Computed values

r2SCAN+U predicts that tetragonal TlGaNpBr6 (space group P42nm, no. 102) has an electron occupation of the 6d subshell per neptunium atom of 2.2, an electron occupation of the 5f subshell per neptunium atom of 3.8, a Np 5f-band center vs. VBM (occupied states) of -1.78 eV, an electron occupation of the 4p subshell per bromine atom of 5.3 and a Br 4p-band center vs. VBM (occupied states) of -2.11 eV. r2SCAN+rVV10 predicts that C12H34Cl2N4O2P2Pt (space group P-1) has an electron occupation of the 2p subshell per carbon atom of 3.1, a C 2p-band center vs. VBM (occupied states) of -4.66 eV, an electron occupation of the 3p subshell per phosphorus atom of 2.4, a P 3p-band center vs. VBM (occupied states) of -3.39 eV, an electron occupation of the 2p subshell per oxygen atom of 5.0 and an O 2p-band center vs. VBM (occupied states) of -3.69 eV. r2SCAN predicts that double perovskite Ba2CaTeO6 has an electron occupation of the 2p subshell per oxygen atom of 5.2 and an O 2p-band center vs. VBM (occupied states) of -1.79 eV. r2SCAN gives orthorhombic AgAuP4 (space group Cmmm, no. 65) an electron occupation of the 4d subshell per silver atom of 9.8, a centroid of the occupied Ag 4d PDOS (EF = 0) of -4.69 eV, an electron occupation of the 5d subshell per gold atom of 9.4, a centroid of the occupied Au 5d PDOS (EF = 0) of -5.40 eV, an electron occupation of the 3p subshell per phosphorus atom of 3.5 and a centroid of the occupied P 3p PDOS (EF = 0) of -4.64 eV. r2SCAN predicts that hexagonal Nb4GeB2P (space group P-6m2, no. 187) has an electron occupation of the 4d subshell per niobium atom of 4.2, a centroid of the occupied Nb 4d PDOS (EF = 0) of -2.96 eV, an electron occupation of the 4s subshell per germanium atom of 1.4, a centroid of the occupied Ge 4s PDOS (EF = 0) of -8.81 eV, an electron occupation of the 4p subshell per germanium atom of 2.7 and a centroid of the occupied Ge 4p PDOS (EF = 0) of -2.96 eV. r2SCAN+U predicts that monoclinic Zn2MnO3 (space group Cc, no. 9) has an electron occupation of the 3d subshell per zinc atom of 9.9, a Zn 3d-band center vs. VBM (occupied states) of -5.19 eV, an electron occupation of the 3d subshell per manganese atom of 5.2, a Mn 3d-band center vs. VBM (occupied states) of -2.22 eV, an electron occupation of the 2p subshell per oxygen atom of 5.4 and an O 2p-band center vs. VBM (occupied states) of -3.59 eV. r2SCAN predicts that monoclinic K2H2P2O6·H2O (space group P21/c, no. 14) has an electron occupation of the 2p subshell per oxygen atom of 5.0 and an O 2p-band center vs. VBM (occupied states) of -3.00 eV. r2SCAN gives monoclinic Zn3Ga2(SeO3)6 (space group P21/c, no. 14) an electron occupation of the 3d subshell per zinc atom of 9.9, a Zn 3d-band center vs. VBM (occupied states) of -4.50 eV, an electron occupation of the 4s subshell per gallium atom of 0.5, a Ga 4s-band center vs. VBM (occupied states) of -6.81 eV, an electron occupation of the 4p subshell per gallium atom of 0.8 and a Ga 4p-band center vs. VBM (occupied states) of -4.74 eV.